DFT results

compound & method & result \\
\hline
NaCl-type ThGe(100) on a fcc Cu(111) substrate & r2SCAN+rVV10 & work of separation (WoS) 2.47 J/m²; minimum distance across the interface d_min 2.46 Å; V_CPD -1.10 eV \\
Fm-3m CdF2(111) on Cmcm La3TaO7(110) & r2SCAN+rVV10 & work of separation (WoS) 1.30 J/m²; minimum distance across the interface d_min 2.11 Å; interfacial dipole 2.54 eV \\